Relaxed structures from a DFT study of a Si vacancy near the interface of SiO2 on relaxed Si0.75Ge0.25(001)

They can include metastable forms and reference structures, such as a clean host or a free molecule. Learned potentials proposed many of the starting structures, and made any amorphous part.

A periodic cell (Ge24H4O72Si111, charge -1, net moment 1 μB), relaxed in r2SCAN:
211
Lattice="10.9898 0 0 0 10.9898 0 0.0872 0.6446 30.3031" pbc="T T T"
H 2.721 8.365 0.045
O 10.646 5.247 0.134
O 10.91 0.384 0.315
O 5.289 9.145 0.442
O 3.509 10.976 0.383
Ge 6.604 1.226 0.553
Ge 1.724 7.339 0.569
Si 4.691 4.734 0.721
Si 6.567 6.294 0.741
Si 0.953 1.552 0.828
Si 9.859 10.211 0.811
Si 9.502 4.385 0.902
Si 5.771 8.261 1.748
Si 2.739 0.428 1.805
Si 2.881 5.73 1.921
Si 5.595 2.932 1.953
Si 0.11 8.523 1.951
Si 8.202 0.234 2.075
Si 10.828 2.988 2.196
Si 8.212 5.69 2.269
Si 4.147 1.636 3.283
Si 1.444 4.36 3.291
Si 4.218 7.142 3.268
Si 9.689 7.173 3.347
Si 6.94 9.696 3.302
Si 1.543 9.859 3.255
Si 9.533 1.58 3.507
Si 6.935 4.187 3.486
Ge 5.505 0.15 4.635
Ge 0.076 0.172 4.697
Si 2.806 2.996 4.684
Ge 0.057 5.726 4.702
Ge 5.515 5.678 4.712
Si 2.866 8.505 4.676
Si 8.341 8.48 4.751
Si 8.283 2.942 4.912
Ge 1.448 1.615 6.107
Si 4.138 4.324 6.129
Ge 1.476 7.126 6.089
Ge 6.953 7.078 6.117
Si 4.159 9.844 6.128
Si 9.693 9.812 6.143
Ge 6.873 1.525 6.166
Si 9.685 4.353 6.167
Si 2.827 0.245 7.527
Si 8.319 0.177 7.505
Si 0.069 2.982 7.507
Si 5.507 2.96 7.515
Si 2.808 5.708 7.493
Si 8.316 5.705 7.534
Si 0.079 8.465 7.506
Si 5.532 8.47 7.471
Si 9.673 1.594 8.831
Si 4.169 7.092 8.839
Si 6.921 9.811 8.827
Si 4.155 1.657 8.935
Si 1.459 4.328 8.863
Si 6.924 4.309 8.861
Si 9.686 7.1 8.861
Si 1.476 9.817 8.863
Si 8.323 2.951 10.201
Ge 0.048 5.663 10.236
Ge 5.524 5.704 10.247
Si 2.843 8.451 10.244
Si 8.284 8.467 10.172
Ge 0.073 11.204 10.217
Ge 5.532 11.169 10.243
Si 2.841 3.098 10.333
Si 9.597 9.84 11.53
Ge 1.495 1.618 11.644
Ge 6.936 1.629 11.628
Si 9.671 4.264 11.62
Ge 6.937 7.126 11.619
Ge 1.454 7.059 11.656
Si 4.25 9.713 11.667
Si 4.126 4.536 11.827
Si 10.898 8.415 12.834
Si 8.281 5.64 12.919
Si 2.88 11.131 12.945
Si 0.088 2.977 13.029
Si 5.535 3.044 12.991
Si 8.326 11.19 12.973
Si 5.471 8.262 13.132
Si 2.772 5.975 13.418
Si 1.363 9.706 14.077
Si 6.987 9.703 14.216
Si 4.273 1.555 14.29
Si 9.701 1.578 14.322
Si 9.655 6.957 14.263
Si 6.878 4.42 14.367
Si 1.451 4.266 14.493
Si 2.578 8.031 15.232
Si 8.27 2.968 15.6
Ge 5.377 5.909 15.612
Si 8.34 8.352 15.608
Ge 0.09 11.061 15.611
Ge 5.67 11.065 15.624
Si 2.85 2.747 15.751
Ge 10.98 5.644 15.828
Ge 3.735 9.805 16.465
Si 2.085 0.633 16.769
Si 10.124 9.272 16.828
Si 0.876 7.615 16.893
Si 7.105 1.499 16.954
Si 4.238 4.238 16.993
Si 6.867 7.215 17.067
Ge 9.679 4.063 17.185
H 10.706 3.026 17.654
O 8.351 0.903 17.885
H 3.889 9.338 17.912
O 7.497 6.106 18.085
O 6.324 8.378 18.122
Si 5.504 2.62 18.196
O 3.287 5.002 18.154
O 1.981 0.51 18.444
O 9.738 9.711 18.387
O 4.404 1.477 18.641
O 1.145 7.516 18.553
Si 8.701 5.399 18.894
Si 8.834 10.881 19.042
Si 2.956 1.438 19.346
O 2.217 2.861 19.307
O 0.863 5.029 19.267
Si 2.356 4.442 19.352
O 9.765 6.546 19.375
O 6.117 3.151 19.609
Si 0.377 6.54 19.592
Si 6.446 9.019 19.595
O 7.477 10.258 19.674
O 4.981 9.531 20.11
O 9.708 0.665 20.189
O 8.06 4.77 20.259
Si 6.606 4.214 20.698
O 6.966 7.935 20.705
O 2.957 4.829 20.801
O 5.508 5.395 20.803
O 3.728 7.338 20.843
O 3.19 1.035 20.89
O 0.745 6.843 21.139
Si 4.167 8.817 21.324
Si 4.066 5.843 21.355
Si 10.286 11.309 21.664
O 2.865 9.635 21.805
O 0.886 0.502 21.891
O 9.99 9.742 21.896
O 6.732 3.445 22.108
Si 2.465 11.191 22.059
Si 6.72 7.992 22.307
O 5.243 8.637 22.55
Si 0.413 6.6 22.695
O 9.506 1.18 22.788
O 6.849 6.51 22.918
O 4.008 5.805 22.97
O 10.9 5.115 23.122
O 10.097 7.46 23.061
O 7.815 8.9 23.06
Si 9.422 8.9 23.136
O 2.995 0.589 23.541
Si 6.346 3.085 23.625
O 1.723 6.952 23.594
O 5.002 2.213 23.729
Si 9.077 1.833 24.2
O 7.511 2.164 24.226
Si 3.081 6.301 24.201
O 9.921 3.168 24.446
Si 10.028 4.763 24.446
Si 7.025 5.859 24.387
O 6.189 4.47 24.462
O 8.581 5.477 24.546
Si 3.933 1.377 24.6
O 9.825 9.467 24.564
O 2.784 5.021 25.129
O 3.875 7.391 25.099
O 3.022 2.433 25.412
O 9.336 0.863 25.457
O 6.467 6.935 25.477
O 4.649 11.417 25.715
O 10.821 5.219 25.775
Si 10.024 10.446 25.793
O 0.629 10.625 25.996
Si 3.149 3.85 26.163
Si 5.094 7.509 26.166
O 5.18 9.047 26.671
O 4.59 4.037 26.876
Si 4.472 10.466 27.032
O 9.373 9.81 27.135
O 2.883 10.286 27.282
O 2.133 3.88 27.393
Si 10.561 5.165 27.362
Si 1.395 10.861 27.4
O 4.823 6.587 27.469
O 1.287 1.433 27.742
O 9.066 5.69 27.712
O 10.689 3.642 27.951
Si 5.122 5.079 27.993
O 0.661 6.175 28.03
O 6.697 4.74 28.116
Si 1.144 2.95 28.24
O 5.052 11.08 28.436
O 0.604 10.016 28.531
Si 10.035 9.535 28.584
Si 7.937 5.466 28.845
O 10.078 7.991 29.01
Si 0.317 6.986 29.399
O 4.432 4.942 29.453
O 7.36 6.845 29.518
H 7.414 2.406 29.629
O 9.227 10.342 29.721
O 1.538 3.011 29.798
O 8.554 4.515 30.021
Si 5.067 11.237 30.08

A periodic cell (Ge24H4O72Si111), relaxed in r2SCAN:
211
Lattice="10.9898 0 0 0 10.9898 0 0.0872 0.6446 30.3031" pbc="T T T"
H 2.725 8.357 0.072
O 10.633 5.258 0.157
O 10.914 0.372 0.33
O 3.505 10.961 0.399
O 5.283 9.132 0.458
Ge 6.603 1.206 0.559
Ge 1.724 7.329 0.583
Si 4.689 4.72 0.722
Si 0.954 1.545 0.835
Si 6.566 6.279 0.753
Si 9.861 10.2 0.819
Si 9.497 4.375 0.911
Si 2.736 0.414 1.816
Si 5.769 8.244 1.758
Si 2.878 5.711 1.928
Si 5.592 2.913 1.954
Si 0.108 8.506 1.962
Si 8.201 0.216 2.084
Si 10.825 2.974 2.205
Si 8.205 5.67 2.288
Si 4.151 1.615 3.291
Si 1.445 4.338 3.3
Si 4.217 7.111 3.283
Si 6.944 9.675 3.312
Si 1.541 9.838 3.267
Si 9.69 7.151 3.356
Si 9.533 1.559 3.515
Si 6.93 4.159 3.495
Ge 5.505 0.124 4.642
Ge 0.073 0.146 4.708
Si 2.807 2.968 4.693
Ge 5.511 5.641 4.727
Ge 0.056 5.701 4.71
Si 2.864 8.477 4.685
Si 8.342 8.453 4.762
Si 8.28 2.915 4.921
Ge 1.452 1.583 6.116
Si 4.142 4.276 6.15
Ge 6.951 7.047 6.12
Ge 1.478 7.093 6.1
Si 4.162 9.811 6.134
Ge 6.878 1.49 6.176
Si 9.685 4.324 6.171
Si 9.695 9.781 6.157
Si 2.827 0.203 7.536
Si 0.069 2.949 7.508
Si 5.508 2.901 7.543
Si 2.813 5.671 7.5
Si 8.309 5.672 7.536
Si 0.082 8.431 7.521
Si 5.535 8.437 7.478
Si 8.319 11.133 7.519
Si 9.678 1.562 8.834
Si 4.175 7.058 8.844
Si 6.92 9.772 8.843
Si 1.466 4.286 8.861
Si 6.922 4.273 8.866
Si 9.679 7.063 8.866
Si 1.482 9.781 8.88
Si 4.158 1.578 8.97
Si 8.322 2.915 10.198
Ge 0.045 5.618 10.22
Si 8.296 8.445 10.185
Ge 0.078 11.174 10.225
Si 2.839 3.041 10.329
Ge 5.519 5.666 10.253
Si 2.848 8.399 10.261
Ge 5.538 11.08 10.311
Si 9.606 9.817 11.545
Ge 6.938 1.602 11.635
Si 9.692 4.213 11.604
Ge 1.428 7.026 11.641
Ge 6.978 7.053 11.617
Ge 1.509 1.567 11.655
Si 4.115 4.483 11.811
Si 4.229 9.6 11.76
Si 10.914 8.4 12.85
Si 8.345 5.604 12.91
Si 0.087 2.931 13.023
Si 5.543 3.027 12.988
Si 2.892 11.095 12.983
Si 8.337 11.183 12.977
Si 5.619 8.181 13.228
Si 2.707 5.878 13.357
Si 1.361 9.697 14.109
Si 4.289 1.545 14.296
Si 9.69 1.577 14.337
Si 6.9 4.429 14.326
Si 9.681 6.944 14.274
Si 7.04 9.724 14.29
Si 1.412 4.238 14.495
Si 2.578 8.045 15.294
Ge 5.465 6.088 15.483
Si 8.276 3.002 15.61
Si 8.418 8.374 15.628
Ge 0.106 11.088 15.631
Si 2.856 2.767 15.721
Ge 5.677 11.08 15.664
Ge 10.993 5.654 15.857
Ge 3.739 9.831 16.503
Si 2.104 0.673 16.78
Si 4.197 4.36 16.882
Si 0.887 7.636 16.931
Si 10.162 9.313 16.867
Si 7.109 1.543 16.961
Si 6.919 7.299 17.071
Ge 9.675 4.089 17.213
H 10.685 3.04 17.686
O 8.344 0.961 17.907
O 7.468 6.116 18.047
H 3.893 9.373 17.951
Si 5.511 2.753 18.133
O 3.236 5.056 18.069
O 6.366 8.447 18.117
O 2.012 0.562 18.448
O 9.733 9.761 18.403
O 4.382 1.648 18.588
O 1.153 7.564 18.585
Si 8.684 5.453 18.895
Si 8.838 10.939 19.065
O 0.834 5.086 19.244
Si 2.959 1.533 19.34
O 2.17 2.927 19.277
Si 2.333 4.507 19.303
O 9.747 6.615 19.338
O 6.114 3.31 19.528
Si 0.356 6.589 19.607
Si 6.462 9.075 19.605
O 7.483 10.318 19.696
O 4.989 9.579 20.093
O 9.719 0.718 20.2
O 8.056 4.856 20.274
Si 6.591 4.302 20.691
O 2.972 4.894 20.73
O 6.974 7.976 20.696
O 5.506 5.489 20.814
O 3.705 7.405 20.832
O 3.224 1.124 20.875
O 0.717 6.865 21.154
Si 4.047 5.911 21.342
Si 4.169 8.875 21.312
Si 10.312 11.359 21.672
O 2.877 9.713 21.771
O 0.912 0.585 21.854
O 10.042 9.787 21.908
Si 2.487 11.268 22.04
O 6.683 3.468 22.061
Si 6.729 8.043 22.303
O 5.246 8.68 22.534
Si 0.389 6.632 22.716
O 9.53 1.215 22.8
O 6.873 6.568 22.922
O 3.963 5.842 22.951
O 7.821 8.978 23.024
O 10.889 5.144 23.136
O 10.066 7.491 23.056
Si 9.428 8.949 23.132
O 3.003 0.636 23.529
Si 6.338 3.125 23.598
O 1.699 6.994 23.61
O 5.01 2.238 23.731
Si 9.082 1.866 24.209
O 7.525 2.23 24.188
Si 3.06 6.331 24.206
O 6.172 4.516 24.42
Si 7.028 5.893 24.384
O 9.945 3.184 24.477
Si 10.029 4.781 24.466
Si 3.938 1.41 24.604
O 8.575 5.483 24.556
O 9.818 9.492 24.571
O 2.766 5.048 25.128
O 3.876 7.407 25.099
O 3.021 2.464 25.409
O 9.294 0.88 25.462
O 6.47 6.959 25.48
O 4.642 11.443 25.721
O 10.822 5.248 25.79
Si 10.004 10.473 25.802
O 0.607 10.67 26
Si 3.146 3.879 26.164
Si 5.095 7.528 26.169
O 5.182 9.068 26.663
O 4.594 4.072 26.859
Si 4.463 10.479 27.028
O 9.364 9.824 27.142
O 2.874 10.286 27.265
O 2.146 3.897 27.408
Si 10.567 5.17 27.375
Si 1.392 10.875 27.399
O 4.832 6.611 27.478
O 9.072 5.69 27.73
O 1.314 1.444 27.759
O 10.699 3.643 27.954
Si 5.125 5.097 27.991
O 6.697 4.746 28.121
O 0.668 6.17 28.055
Si 1.158 2.96 28.249
O 5.035 11.076 28.446
O 0.602 10.026 28.529
Si 10.036 9.54 28.584
Si 7.939 5.462 28.855
O 10.083 7.996 29.012
Si 0.312 6.987 29.414
O 4.432 4.948 29.451
O 7.367 6.837 29.538
H 7.418 2.391 29.642
O 9.228 10.336 29.731
O 1.537 3.016 29.813
O 8.553 4.504 30.03
Si 5.06 11.221 30.088

A periodic cell (Ge24H4O72Si111, charge +1, net moment 1 μB), relaxed in r2SCAN:
211
Lattice="10.9898 0 0 0 10.9898 0 0.0872 0.6446 30.3031" pbc="T T T"
O 10.686 5.227 0.141
H 2.762 8.351 0.051
O 10.941 0.363 0.323
O 5.312 9.135 0.441
O 3.536 10.963 0.385
Ge 6.636 1.205 0.537
Ge 1.758 7.322 0.554
Si 4.716 4.714 0.711
Si 6.59 6.277 0.733
Si 0.978 1.538 0.825
Si 9.888 10.192 0.808
Si 9.528 4.37 0.888
Si 5.798 8.243 1.733
Si 2.767 0.414 1.799
Si 5.629 2.911 1.934
Si 2.907 5.707 1.907
Si 0.146 8.5 1.939
Si 8.229 0.216 2.065
Si 10.849 2.97 2.19
Si 8.24 5.674 2.26
Si 1.577 9.834 3.242
Si 4.184 1.616 3.268
Si 1.475 4.335 3.273
Si 4.249 7.111 3.253
Si 9.725 7.151 3.33
Si 6.974 9.671 3.287
Si 9.561 1.555 3.495
Si 6.968 4.162 3.467
Ge 5.537 0.122 4.612
Ge 0.107 0.144 4.677
Si 2.838 2.97 4.665
Ge 0.089 5.699 4.68
Ge 5.55 5.65 4.694
Si 2.899 8.471 4.655
Si 8.378 8.456 4.733
Si 8.313 2.917 4.894
Ge 6.909 1.492 6.139
Ge 1.484 1.582 6.083
Si 4.172 4.296 6.106
Si 9.725 4.321 6.14
Ge 7 7.043 6.095
Ge 1.507 7.096 6.067
Si 4.203 9.8 6.097
Si 9.727 9.787 6.123
Si 5.583 8.437 7.444
Si 2.858 0.186 7.482
Si 0.098 2.944 7.48
Si 5.543 2.928 7.479
Si 2.837 5.676 7.468
Si 8.368 5.671 7.512
Si 0.111 8.436 7.482
Si 8.356 11.143 7.485
Si 9.71 1.563 8.816
Si 1.487 4.291 8.831
Si 6.973 4.271 8.819
Si 4.208 7.064 8.798
Si 1.501 9.783 8.839
Si 6.975 9.773 8.805
Si 4.192 1.589 8.864
Si 9.738 7.068 8.851
Si 8.362 2.928 10.181
Si 2.844 2.979 10.237
Ge 0.101 5.626 10.237
Ge 5.56 5.661 10.181
Si 2.881 8.416 10.205
Si 8.349 8.446 10.162
Ge 0.101 11.163 10.205
Ge 5.595 11.154 10.194
Ge 1.5 1.584 11.636
Ge 7.004 1.574 11.603
Si 9.689 4.251 11.613
Ge 6.987 7.059 11.558
Si 4.231 9.76 11.593
Si 9.68 9.78 11.555
Si 4.2 4.345 11.653
Ge 1.549 7.026 11.661
Si 5.581 2.97 12.944
Si 8.303 5.632 12.929
Si 10.993 8.357 12.883
Si 5.647 8.452 12.937
Si 0.09 2.956 13.014
Si 2.905 11.138 12.956
Si 8.394 11.168 12.962
Si 2.866 5.625 13.18
Si 1.438 9.696 14.112
Si 4.286 1.566 14.296
Si 9.697 1.593 14.332
Si 6.823 4.432 14.311
Si 9.679 6.945 14.281
Si 7.039 9.759 14.27
Si 1.459 4.234 14.486
Si 8.25 3.031 15.611
Ge 5.216 5.904 15.613
Si 2.649 8.298 15.595
Si 8.348 8.342 15.617
Ge 0.096 11.062 15.614
Ge 5.713 11.146 15.651
Si 2.835 2.75 15.75
Ge 0.046 5.673 15.832
Ge 3.822 10.03 16.683
Si 2.042 0.712 16.825
Si 10.106 9.296 16.862
Si 7.106 1.58 17.001
Si 4.131 4.257 17.039
Si 0.862 7.639 16.997
Si 6.807 7.276 17.058
Ge 9.691 4.117 17.181
H 10.675 3.045 17.66
O 8.341 0.978 17.926
O 7.416 6.078 17.977
O 6.291 8.404 18.136
H 3.983 9.644 18.139
Si 5.448 2.655 18.235
O 3.162 5.023 18.16
O 9.708 9.768 18.389
O 1.884 0.585 18.48
O 4.307 1.536 18.623
O 1.081 7.543 18.639
Si 8.628 5.437 18.857
Si 8.811 10.931 19.079
O 0.757 5.059 19.31
O 9.67 6.601 19.34
Si 2.884 1.488 19.397
O 2.14 2.904 19.361
Si 2.257 4.486 19.402
Si 6.426 9.042 19.628
O 6.037 3.154 19.651
Si 0.273 6.567 19.656
O 7.444 10.289 19.66
O 4.967 9.554 20.143
O 9.683 0.686 20.23
O 7.985 4.79 20.198
Si 6.556 4.233 20.722
O 6.955 7.947 20.71
O 2.887 4.888 20.823
O 5.451 5.405 20.807
O 3.698 7.366 20.837
O 3.16 1.053 20.913
O 0.641 6.88 21.185
Si 4.022 5.878 21.378
Si 4.145 8.831 21.354
Si 10.262 11.301 21.707
O 2.845 9.652 21.819
O 0.863 0.511 21.91
O 9.976 9.725 21.894
O 6.737 3.468 22.118
Si 2.44 11.203 22.094
Si 6.709 7.991 22.324
O 5.226 8.623 22.564
O 9.472 1.141 22.838
Si 0.367 6.616 22.755
O 6.861 6.503 22.909
O 3.983 5.842 22.985
O 10.869 5.119 23.132
O 10.057 7.471 23.144
O 7.79 8.92 23.062
Si 9.396 8.92 23.16
O 2.98 0.596 23.562
Si 6.331 3.094 23.636
O 1.698 6.965 23.614
O 4.991 2.212 23.707
Si 9.055 1.829 24.243
O 7.495 2.183 24.248
Si 3.058 6.319 24.23
O 9.924 3.153 24.446
Si 7.012 5.856 24.39
O 6.151 4.483 24.456
Si 10.011 4.747 24.462
Si 3.935 1.387 24.608
O 8.557 5.446 24.566
O 9.796 9.534 24.562
O 2.768 5.03 25.14
O 3.855 7.405 25.123
O 3.027 2.446 25.414
O 9.305 0.887 25.523
O 6.455 6.947 25.461
O 4.661 11.429 25.714
O 10.822 5.208 25.776
Si 10.009 10.468 25.822
O 0.616 10.643 26.006
Si 3.153 3.859 26.169
Si 5.093 7.518 26.173
O 5.191 9.056 26.67
O 4.6 4.049 26.866
Si 4.479 10.472 27.025
O 9.376 9.786 27.148
O 2.89 10.288 27.271
O 2.148 3.88 27.407
Si 10.577 5.156 27.363
Si 1.401 10.859 27.404
O 4.843 6.594 27.479
O 9.085 5.689 27.714
O 1.301 1.427 27.766
O 10.704 3.639 27.964
Si 5.138 5.081 27.986
O 0.68 6.17 28.025
O 6.712 4.733 28.113
Si 1.16 2.946 28.248
O 5.062 11.079 28.433
O 0.618 9.999 28.532
Si 10.051 9.514 28.589
Si 7.953 5.457 28.837
O 10.097 7.975 29.036
O 4.45 4.933 29.45
Si 0.339 6.97 29.396
O 7.381 6.835 29.518
H 7.458 2.39 29.624
O 9.246 10.323 29.731
O 1.558 3.01 29.808
O 8.573 4.507 30.017
Si 5.089 11.224 30.069

A periodic cell (Ge24H4O72Si111, charge +2), relaxed in r2SCAN:
211
Lattice="10.9898 0 0 0 10.9898 0 0.0872 0.6446 30.3031" pbc="T T T"
H 2.73 8.316 0.07
O 10.584 5.271 0.173
O 10.919 0.364 0.311
O 5.262 9.086 0.445
O 3.481 10.91 0.404
Ge 6.58 1.161 0.539
Ge 1.718 7.29 0.559
Si 4.676 4.664 0.7
Si 6.558 6.224 0.733
Si 9.863 10.178 0.754
Si 0.948 1.532 0.852
Si 9.482 4.337 0.908
Si 5.754 8.19 1.73
Si 2.716 0.362 1.816
Si 5.572 2.86 1.938
Si 2.857 5.651 1.893
Si 0.088 8.466 1.92
Si 8.189 0.163 2.037
Si 10.797 2.937 2.219
Si 8.176 5.615 2.291
Si 4.195 7.042 3.246
Si 1.515 9.778 3.242
Si 4.137 1.56 3.275
Si 1.434 4.29 3.279
Si 9.675 7.104 3.32
Si 6.936 9.62 3.272
Si 9.502 1.498 3.487
Si 6.9 4.098 3.48
Si 2.838 8.399 4.647
Ge 5.49 11.046 4.609
Si 2.784 2.909 4.67
Ge 0.036 5.648 4.678
Ge 5.478 5.583 4.706
Si 8.319 8.394 4.731
Ge 0.043 11.072 4.68
Si 8.248 2.845 4.898
Ge 6.854 1.415 6.145
Ge 1.431 1.51 6.076
Si 4.115 4.212 6.123
Si 9.668 4.254 6.122
Ge 1.45 7.03 6.074
Ge 6.938 6.976 6.086
Si 4.151 9.716 6.078
Si 9.669 9.716 6.126
Si 5.522 8.359 7.449
Si 5.478 2.827 7.498
Si 0.037 2.875 7.468
Si 2.779 5.605 7.475
Si 8.298 5.595 7.494
Si 0.04 8.36 7.498
Si 2.796 11.077 7.461
Si 8.291 11.061 7.497
Si 9.662 1.48 8.804
Si 1.431 4.199 8.816
Si 6.908 4.195 8.801
Si 4.152 6.986 8.806
Si 9.653 6.977 8.846
Si 1.447 9.7 8.839
Si 6.925 9.677 8.819
Si 4.135 1.436 8.861
Si 2.791 2.846 10.185
Si 8.295 2.85 10.159
Ge 0.037 5.559 10.209
Ge 5.507 5.573 10.183
Si 2.816 8.329 10.218
Si 8.275 8.351 10.198
Ge 5.516 10.997 10.245
Ge 0.042 11.081 10.21
Ge 1.462 1.486 11.625
Ge 6.972 1.458 11.568
Si 9.649 4.149 11.564
Si 4.124 4.197 11.569
Ge 1.465 6.929 11.628
Ge 6.898 6.976 11.601
Si 9.64 9.683 11.567
Si 4.174 9.579 11.69
Si 5.521 2.866 12.898
Si 8.3 5.576 12.903
Si 10.989 8.307 12.917
Si 11.002 2.852 12.984
Si 2.782 5.47 13.043
Si 2.862 11.051 12.971
Si 8.325 11.062 12.969
Si 5.499 8.171 13.152
Si 6.988 4.154 14.149
Si 1.429 9.639 14.186
Si 4.243 1.497 14.289
Si 9.682 1.469 14.319
Si 9.681 6.866 14.293
Si 6.906 9.704 14.281
Si 1.36 4.166 14.403
Ge 4.148 6.569 14.712
Si 8.406 8.409 15.518
Si 8.318 2.959 15.606
Ge 0.133 11.07 15.649
Si 2.793 2.77 15.657
Si 2.694 8.293 15.683
Ge 5.674 11.135 15.707
Ge 0.082 5.676 15.86
Si 4.114 4.419 16.751
Ge 3.772 10.083 16.77
Si 2.062 0.793 16.864
Si 10.119 9.337 16.902
Si 7.097 1.604 16.992
Si 0.867 7.69 17.035
Ge 9.701 4.133 17.185
Si 7.308 7.661 17.387
H 10.655 3.068 17.731
O 8.33 1.045 17.947
O 3.185 5.109 17.954
Si 5.452 2.845 18.09
O 7.491 6.252 18.095
H 3.988 9.758 18.24
O 6.598 8.736 18.321
O 9.585 9.78 18.403
O 1.899 0.725 18.52
O 4.31 1.754 18.556
O 1.085 7.665 18.681
Si 8.699 5.452 18.922
Si 8.876 11.065 19.117
O 0.837 5.171 19.225
O 2.18 3.055 19.345
Si 2.349 4.627 19.273
Si 2.92 1.643 19.397
O 9.725 6.63 19.391
O 5.976 3.5 19.46
Si 0.336 6.636 19.688
Si 6.574 9.325 19.864
O 7.557 10.585 19.924
O 9.885 0.803 20.147
O 8.043 4.813 20.25
O 5.076 9.763 20.267
O 3.046 5.08 20.636
Si 6.543 4.362 20.69
O 3.212 1.192 20.908
O 5.578 5.637 20.863
O 3.808 7.551 20.869
O 7.09 8.178 20.875
O 0.73 6.875 21.217
Si 4.1 6.043 21.359
Si 4.234 8.993 21.443
Si 10.334 11.393 21.666
O 2.902 9.783 21.836
O 9.994 9.82 21.838
O 0.918 0.611 21.92
O 6.579 3.465 22.01
Si 2.494 11.332 22.096
Si 6.795 8.168 22.486
O 9.486 1.24 22.743
O 5.295 8.785 22.674
Si 0.383 6.656 22.785
O 3.943 5.906 22.95
O 6.929 6.661 23
O 10.052 7.527 23.058
O 10.883 5.163 23.167
Si 9.504 9.021 23.155
O 7.888 9.08 23.24
O 3.001 0.682 23.578
Si 6.297 3.165 23.578
O 1.688 7.022 23.676
O 4.97 2.296 23.769
O 7.503 2.278 24.127
Si 9.043 1.871 24.167
Si 3.058 6.343 24.242
O 6.166 4.566 24.377
Si 7.058 5.914 24.433
O 9.946 3.157 24.457
Si 10.038 4.752 24.494
O 10.135 9.6 24.491
O 8.592 5.466 24.604
Si 3.938 1.438 24.659
O 2.758 5.028 25.115
O 3.897 7.385 25.147
O 9.195 0.847 25.395
O 3 2.454 25.482
O 6.496 6.948 25.55
O 4.673 11.454 25.734
O 10.853 5.18 25.812
Si 10.072 10.549 25.77
O 0.619 10.94 26.058
Si 3.15 3.892 26.184
Si 5.114 7.521 26.219
O 5.213 9.067 26.677
O 4.623 4.096 26.816
Si 4.474 10.47 27.023
O 9.433 9.794 27.055
O 2.884 10.247 27.218
Si 10.595 5.097 27.396
Si 1.449 10.925 27.44
O 2.2 3.937 27.468
O 4.85 6.614 27.536
O 9.097 5.613 27.74
O 1.527 1.448 27.949
O 10.756 3.574 27.975
Si 5.139 5.08 27.988
O 6.705 4.707 28.119
O 0.679 6.112 28.079
Si 1.244 2.977 28.323
Si 10.067 9.524 28.517
O 0.63 10.018 28.503
O 5.017 11.065 28.451
Si 7.953 5.403 28.853
O 10.097 7.982 28.956
O 4.433 4.88 29.437
Si 0.294 6.961 29.402
O 7.392 6.784 29.542
H 7.383 2.354 29.619
O 9.248 10.328 29.657
O 1.554 3.093 29.903
O 8.552 4.44 30.034
Si 5.035 11.181 30.085
